| Formula | Symmetry | Case | Theory | Remark | Result | measured |
|---|---|---|---|---|---|---|
| Ca2CuO3 | Immm | - | HSE06 | - | calculated smallest direct band-gap energy Eg,dir 3.69 eV; crystal density 4.25 g/cm^3; E_compound − E_competing phases 3 meV atom⁻¹ | density 4.21 g/cm³ (single crystal, X-ray density) |
| Zr2CO | P63/mmc | (10-10) surface | r2SCAN | - | E_vac − EF 2.99 eV | - |
| orthorhombic niobium oxyphosphate (NbO(PO4)) | P212121 | (001) face | r2SCAN | - | γ_surf 1.04 J/m² | - |
| cubic BiCs3O3 | P213 | - | the study of doping limits (r2SCAN+rVV10, against HSE06's band edges) | - | E_CBM − E_pin for n-type doping 0.54 eV | - |
| tetragonal CuLiS4SiZn | I-4 | - | r2SCAN | - | average volume per atom 18.4 Å^3/atom | - |
| monoclinic GeS6Sc2Zn | P21/c | - | the study of doping limits (r2SCAN, against HSE06's band edges) | - | p-type doping limit above the VBM 0.91 eV; E_CBM − E_pin for n-type doping 0.33 eV; lower of the n-type and p-type doping limits 0.33 eV | - |
| NiCu2Au5 | Pbam | - | r2SCAN | - | shear elastic modulus 38 GPa; elastic modulus 105 GPa | - |
| orthorhombic Ge6Ni23Te4 | Amm2 | - | r2SCAN+rVV10 | - | formation energy -0.24 eV/atom | - |
| orthorhombic CuK2Sb | Cmcm | - | the study of doping limits (r2SCAN, against HSE06's band edges) | - | p-type doping limit above the VBM -0.36 eV; E_CBM − E_pin for n-type doping 0.38 eV | - |
| rhombohedral AlMoO12P3 | R-3 | (11-20) face | r2SCAN | - | γ_surf 0.51 J/m² | - |
| tetragonal Ba2Cu2LaO9Ta | P4/mmm | - | r2SCAN | - | net spin moment 0.00 μ_B/atom | - |
| orthorhombic Ca2O7SrTi2 | Cmc21 | - | the study of doping limits (r2SCAN, against HSE06's band edges) | - | p-type doping limit above the VBM 1.25 eV; E_CBM − E_pin for n-type doping -1.12 eV | - |
| monoclinic Ag2GeMgO4 | C2/m | - | r2SCAN | - | shear elastic modulus 48 GPa; elastic modulus 129 GPa | - |
| orthorhombic Ni8P | Cmmm | - | LDA | - | average volume per atom 10.4 Å^3/atom | - |
| orthorhombic AgO2Pd | Pmmm | - | r2SCAN | - | crystal density 7.50 g/cm^3; E_compound − E_competing phases 38 meV atom⁻¹; atomisation energy per atom 3.56 eV/atom; density of states at the Fermi energy 0.38 per eV per atom | - |
| hexagonal HfNaS2 | P63/mmc | (0001) face, alternate slab termination | r2SCAN | - | γ_surf 0.63 J/m² | - |
| ζ-niobium pentoxide | - | - | DD-RSH-CAM with spin-orbit coupling | - | calculated band gap Eg 4.78 eV | Nb2O5 (phase not stated): band gap 3.4 eV (n-type) |
| Li4Ti5O12 | C2/c | (001) surface | r2SCAN | - | VBM depth below vacuum 6.84 eV | - |
| monoclinic Ag2As3CaGeSi6Y7 | Cm | - | r2SCAN | - | formation energy -0.97 eV/atom | - |
| Li11AuMo6O24 | P1 | - | HSE06 | - | calculated band gap Eg 4.52 eV | - |
| cubic praseodymium titanate (Pr2Ti2O7) | Fd-3m | - | HSE06 | 4f levels left out | calculated smallest direct band-gap energy Eg,dir 4.45 eV | - |
| orthorhombic Ag5BiCs12CuTa5Te24 | F222 | (010) face | r2SCAN+rVV10 | - | γ_surf 0.20 J/m² | - |
| orthorhombic BaHfPbZr5 | Cmcm | - | r2SCAN | - | compression modulus 46 GPa | - |
| triclinic Cd3CuInS5 | P1 | - | HSE06 | - | calculated smallest direct band-gap energy Eg,dir 1.43 eV; calculated band-gap energy (incl. SOC) 1.43 eV | - |